Simulation summary

F6 Lu1 Mo1 [P4/m, No. 83]
functional: r²SCAN
magnetic polarization (J = μ_0M) from r2SCAN: 0.00 T

MnI2·4H2O [P4/m, No. 83]
functional: r²SCAN
magnetic polarization (J = μ_0M) from r2SCAN: 0.00 T

Br9 Os1 S1 [R3, No. 146]
functional: r²SCAN
magnetic polarization (J = μ_0M) from r2SCAN: 0.00 T

Br4 Mn1 Rb2 [P4/mmm, No. 123]
functional: r²SCAN
magnetic polarization (J = μ_0M) from r2SCAN: 0.00 T